Calculated properties

sublimation Ga2(OSiMe3)2Cl4(s) → Ga2(OSiMe3)2Cl4(g), molecular crystal, space group P21/c, 2 formula units per primitive cell, hypothetical packing copied from the Al analogue by PBE0-D4//rev-vdW-DF2 (remark: the same calculation in rev-vdW-DF2 missed its lab check on differences between like compounds) -> static sublimation energy (no vibrations) 110.2 kJ/mol, sublimation enthalpy at 298 K 105.6 kJ/mol, D4 dispersion part of the static sublimation energy 115.8 kJ/mol
monoclinic HfO₂ (P21/c) alloyed with Ga and P at 9.38% and 9.38% of the metal sites, respectively, stress-free, one quasi-random Hf26Ga3P3O64 cell by r2SCAN+rVV10 (remark: not checked against measurements) -> mean optical permittivity 4.32
clean monoclinic HfO₂(-111), ordered monolayer of the carboxylic acid C7H6O2 (R-COOH → RCOO* + H*, R = phenyl, H* on a surface anion), 2.29 molecules per nm², 1 per cell by r2SCAN+rVV10 on rev-vdW-DF2 geometries (remark: this kind of calculation missed its lab check; such changes were mostly too negative) -> change in work function on coating (the step in the vacuum level, with no band bending) -1.89 eV
cation-deficient wurtzite Zn₀.₆₇Mg₀.₃₃O with 2.08% of cation sites vacant to compensate Al on 4.17% of cation sites, stress-free, one quasi-random Zn29Mg16Al2O48 cell by r2SCAN+rVV10 -> density 4.618 g/cm³, effective polar phonon frequency (perpendicular to c) 440 cm-1, effective polar phonon frequency (along c) 395 cm-1
the fourth transition state in the aqueous cleavage of the Si-N bond of Si(NH2)2F-NHSiH3 (a cluster model of silicon nitride) by HF, 3 further explicit waters, etchant at 1 mol/L, associative path; at this point: H transfer by ωB97M-V/SMD//B3LYP-D4 -> Si-N Wiberg bond order (bond to the leaving group) 0.51, intrinsic atomic orbital charge on the central Si 1.85 e, intrinsic atomic orbital charge on the leaving N -1.03 e
germanium-I, (B_Ge + Hᵢ) complex, at the measured lattice, charge 0, C3v symmetry, atom: the defect's B, with 1 H and 3 Ge as neighbours by r2SCAN meta-GGA -> on-site force constant (stiffest axis, with all other atoms held) 14.1 eV/Å², on-site force constant (middle axis, with all other atoms held) 12.3 eV/Å², on-site force constant (softest axis, with all other atoms held) 12.3 eV/Å²
gas-phase reaction WF6 + B(OH)(OSiH3)2 → W(OB(OSiH3)2)F5 + HF, second reactant: a molecular model of boron's hydroxyl; surface modeled: silica by ωB97X-D3(BJ) -> reaction entropy at 298 K and 1 bar 0.0 J/(mol K), zero-point contribution to the reaction enthalpy -8.6 kJ/mol
Ru(0001) with adsorbed WOCl₄ and no other surface species or termination layer, coverage 0.99 per nm², reacted: split into WOCl3 (on Ru) and Cl (on Ru), 1 W-Cl bond opened by rev-vdW-DF2 (remark: the same calculation in r2SCAN+rVV10 missed its lab check) -> reactive adsorption energy from the gas (negative if exothermic) -4.53 eV
Si–O bond cleavage in SiH₂(OSiH₃)–OSiH₃ (HSQ cluster model) by H₃PO₄ in aqueous solution, 3 further explicit waters, etchant at 1 mol/L, associative path by ωB97M-V/SMD//B3LYP-D4 (remark: this method missed its lab check) -> electronic energy of the product complex relative to the separated reactants -29.3 kJ/mol
amorphous InGaZnO_x (In/Ga/Zn molar ratio 3/1/2), In atom (bonded to 6 O at 2.13 to 2.49 Å), defect-free, quenched sample 3 by HSE06 on r2SCAN geometries (remark: such values missed their lab check, which had only other elements; a learned potential made the glass) -> quadrupole coupling C_Q of ¹¹⁵In 214 MHz
bare (110) face of NiAl, S atom (in F3S; bonded to 3 F, and to Ni of the surface) of reacted SF6 (split into F3S (on Ni) and 3 × F (on Al)), coverage 1.08 per nm² by RPBE ΔSCF on r2SCAN+rVV10 geometries (remark: not checked against measurements; other products may be lower) -> core-level S 2p3/2 binding-energy shift (relative to S bonded to 6 F in gaseous SF6, after adding the adsorbate-free surface's work function) -7.71 eV
c-indium sesquioxide, (N_O + Si_In) complex, charge +1, spin 1/2, on the In site with 6 O at a mean 2.19 Å, about C1 symmetry, nucleus: In with 1 N at 2.08 Å and 5 O at 2.16 to 2.48 Å, 2.08 Å from the atom with the most spin by HSE06 hybrid DFT (remark: this charge is never the stable one) -> quadrupole coupling eQVzz/h of ¹¹⁵In -285 MHz, field-gradient asymmetry η 0.35, net spin on the atom (in its Voronoi cell) -0.009 electrons, net s spin on the atom (in its PAW sphere) -0.010 electrons, net p spin on the atom (in its PAW sphere) -0.008 electrons, net d spin on the atom (in its PAW sphere) 0.002 electrons
a-InGaZnO₄ (cooling rate 3 K/ps), O atom (neighbours Ga at 1.88 Å (which has 4 O), Ga at 2.03 Å (5 O), In at 2.12 Å (5 O); 2.09 Å from the defect) at an O vacancy (charge +2; the missing O was bonded to 1 In, 1 Ga and 2 Zn; nearest metals Ga at 1.9 Å, In at 2.1 Å, Zn at 2.5 Å, Zn at 2.5 Å and In at 3.7 Å) by HSE06 ΔSCF on r2SCAN geometries (remark: not checked against measurements; a learned potential made the glass; without the cell's charged background, about 0.2 eV higher per unit of positive charge) -> core-level O 1s binding-energy shift (relative to its element's mean in the defect-free film) 0.38 eV
the first transition state in the aqueous cleavage of the Si-C bond of Si(OH)3-CH2OH (a cluster model of a low-k film, as made or after a plasma) by OH⁻, 3 further explicit waters, etchant at 1 mol/L, associative path; at this point: Si-O forms by ωB97M-V/SMD//B3LYP-D4 -> Si-C Wiberg bond order (bond to the leaving group) 0.75, intrinsic atomic orbital charge on the central Si 1.76 e, intrinsic atomic orbital charge on the leaving C -0.47 e, Si-O Wiberg bond order (forming bond) 0.23
amorphous InGaZnO_x (In/Ga/Zn molar ratio 4/2/3), O atom (of a hydroxyl; neighbours Zn at 1.94 Å (which has 5 O), In at 2.11 Å (5 O); H at 1.017 Å; 1.02 Å from the defect) at interstitial H (charge +1; as a hydroxyl; nearest metals Zn at 2.3 Å, In at 2.4 Å, Ga at 2.5 Å, Zn at 2.7 Å and In at 3.0 Å) by LAK ΔSCF on r2SCAN geometries (remark: a learned potential made the glass; includes a lasting rearrangement of the glass; without the cell's charged background, about 0.2 eV higher per unit of positive charge) -> core-level O 1s binding-energy shift (relative to its element's mean in the defect-free film) 0.76 eV
gas-phase reaction TiPhCl3 → TiCl3 + Ph by PBE0-D3(BJ) (remark: not checked against measurements) -> bond dissociation enthalpy at 298 K 248.7 kJ/mol, reaction entropy at 298 K and 1 bar 170 J/(mol K)
V3Al (Pm-3n) by optB88-vdW//rev-vdW-DF2 (remark: has imaginary modes; only collinear orders in a small cell were searched) -> net magnetic moment per formula unit 0.81 μB, largest atomic moment 0.25 μB
Al(CH3)3Br adsorbed on Mo(111) by rev-vdW-DF2 (remark: this method missed its lab check; some starts fell apart, so it may be short-lived) -> formation energy (against Al(s), HBr(g), CH4(g) and H2(g)) -1.42 eV
excess hydrogen atom in a-Ta₂N, in one cell, at the highest saddle of the easiest endless path, with nearby atoms Ta 1.80, Ta 1.89, Ta 1.94 Å away, without zero-point energy by r2SCAN meta-GGA (remark: not checked against measurements; for H in metallic glasses such barriers are mostly above the measured ones; a learned potential made the glass) -> activation energy of permeation (per atom, from H2 gas) 0.16 eV, activation energy of diffusion 0.82 eV
the reaction Ru(CH3CH(CH2)CH3)Cl3* → RuCl3* + CH3CH(CH2)CH3* on Al-terminated RuAl(100) by harmonic transition-state theory on optB88-vdW//rev-vdW-DF2 (remark: the same calculation in rev-vdW-DF2 missed its lab check on barriers) -> log10 of the forward rate constant in s⁻¹ (200 °C) 1.6, log10 of the forward rate constant in s⁻¹ (300 °C) 3.6, log10 of the forward rate constant in s⁻¹ (400 °C) 5.0
Au(PF₃)(g) + e⁻ → Au(g) + PF₃⁻(g) by ωB97M-V//ωB97X-D3(BJ) (remark: not checked against measurements) -> thermochemical threshold energy at 0 K 0.98 eV
bare Si0.5Ge0.5(100), with buckled dimers (p(2×2)), recoil ejection of Ge from the surface, kick 25° from the outward normal at a random open azimuth to the Ge atom, which has 2 Ge-Ge and 1 Ge-Si bonds to the surface and is outermost, 1.22 nm² cell at 0 K by r2SCAN molecular dynamics (remark: not checked against measurements; from the kinematics of one elastic head-on hit from behind, so not a sputtering threshold) -> minimum He ion energy to give the threshold recoil 33.0 eV, minimum Ne ion energy to give the threshold recoil 9.59 eV, minimum Ar ion energy to give the threshold recoil 7.13 eV, minimum Kr ion energy to give the threshold recoil 6.56 eV, minimum Xe ion energy to give the threshold recoil 7.11 eV, minimum electron energy to give the threshold recoil 183 keV
HfO₂ in the tetragonal P42/nmc phase with 6.25% lanthanum and 6.25% niobium substitution on the cation sublattice, clamped to the polar phase's (001) plane at 0% biaxial strain, in its own lowest orientation, one quasi-random Hf28La2Nb2O64 cell by r2SCAN+rVV10 (remark: the tetragonal cell is distorted, and is tetragonal only on average) -> effective coordination number of O 3.1, mean bond length of O 2.123 Å
one W atom on free-standing monolayer 1H-WSe2 with a vacancy of one W and all its six Se neighbours by r2SCAN+rVV10 (remark: not checked against measurements; the empty opening is metastable; leaving the opening costs more) -> barrier to pass through the sheet from where it lands 0.90 eV